Calculated properties

We ran dielectric-dependent PBE0 on amorphous Al0.7Ga0.3O1.5 on GaN (remark: a learned potential made the glass) and found that its theoretical Eg,ins is 6.21 eV. We ran r2SCAN+rVV10 with HSE06 band edges on a TiO2(110) [P42/mnm]/orthorhombic MgTe2O5(110) junction and found that its barrier height for holes going from TiO2 to MgTe2O5 is -1.22 eV and its barrier height for electrons going from MgTe2O5 to TiO2 is -1.12 eV. We ran r2SCAN+rVV10 on orthorhombic SiSe2(110) grown on orthorhombic Bi2TeO6(111) and found that its ideal work of separation is 0.253 J m⁻², its d_min (film–substrate) is 2.95 Å and its interface dipole Δ is -0.199 eV. We ran HSE06 with spin–orbit coupling on GaAs/Al0.25Ga0.75As0.75Sb0.25 on GaAs(001) and found that its barrier height for electrons going from GaAs to Al0.25Ga0.75As0.75Sb0.25 is 0.237 eV, its barrier height for holes going from GaAs to Al0.25Ga0.75As0.75Sb0.25 is -0.276 eV, its theoretical band gap Eg of GaAs is 1.30 eV and its theoretical band gap Eg of Al0.25Ga0.75As0.75Sb0.25 is 1.27 eV. When La2Sn2O7 (lanthanum stannate) in P21/c is calculated with DD-RSH-CAM with spin-orbit coupling, the theoretical electronic band gap is 5.97 eV. As measured, La2Sn2O7 (pyrochlore, Fd-3m) has a band gap of 4.5 eV. We ran r2SCAN+rVV10 on 4H SiC(11-20) grown on rhombohedral MgTiO3(01-12) and found that its ideal work of separation is 2.95 J m⁻², its d_min (film–substrate) is 1.69 Å and its interface dipole Δ is 2.12 eV. When a C40 NbGe2(10-10) contact on tetragonal AgLaOS(001), fit 2 is calculated with r2SCAN+rVV10 with HSE06 band edges (remark: this method failed a lab check: a barrier's change between two metals on one substrate), the n-type Schottky barrier is 0.872 eV and the p-type Schottky barrier is 1.52 eV. When α-BaCu2S2(100) grown on orthorhombic BaNb2O6(010) is calculated with r2SCAN+rVV10, the ideal work of separation is 1.06 J m⁻², the d_min (film–substrate) is 2.58 Å and the interface dipole Δ is -0.414 eV. When Cr(110) on a SiO2(111) (α-cristobalite type) substrate is calculated with r2SCAN+rVV10, the interlayer distance at the interface is 1.34 Å. We ran r2SCAN+rVV10 on SrFI on PtSe2 and found that its interlayer binding energy is 10.8 meV/Å², its van der Waals gap is 3.67 Å and its interface dipole Δ is -0.134 eV. We ran r2SCAN+rVV10 with HSE06 band edges on ML SnS2 in contact with Ti(0001) (remark: the sheet didn't stay whole; this method failed a lab check: a barrier's change between two contacts, against spectra) and found that its n-type Schottky barrier is 1.10 eV and its p-type Schottky barrier is 1.36 eV. We ran r2SCAN+rVV10 on P63/mmc Re(10-11) on Cm AlGa3N4(010) [wurtzite (11-20)] (remark: this method failed a lab check: work of separation) and found that its ideal work of separation is 3.18 J m⁻².